formula; system; method; remark; result
Si(100)-(2×1), with one F on each dimer atom; "etch step (*Si)SiF3 → *SiF + SiF2(g) (SiF2 leaving; once the site has reacted with 2 F2), 1.18 nm² cell"; HSE06-D3(BJ)//r2SCAN+rVV10; r2SCAN+rVV10 missed its lab check on barriers; "activation energy Ea 2.21 eV; Ea,rev (from the adsorbed products) 0.17 eV; overall activation energy with desorption included, taken as the largest climb from any state to a later one 2.40 eV"
methyl-functionalized amorphous SiO₂ (model of SiOCH) with 2.8 Si-CH₃/nm² and 1.4 OH/nm²; reaction O-H* + Hf(NO3)4 → O-Hf(NO3)3* + HNO3, supercell area of 1.45 nm²; optB88-vdW//r2SCAN+rVV10; "r2SCAN+rVV10 missed its lab check on barriers; one patch of a glass that a learned potential made; the saddle covers only an earlier part of the step; the slab may have a lower form"; "reaction barrier from the adsorbed state 0.41 eV; ΔE‡ relative to the separated reactants -0.78 eV"